Simulation summary

Task: estimate the r2SCANh result for BiLi7S2 (#12).
Answer: calculated band gap 2.11 eV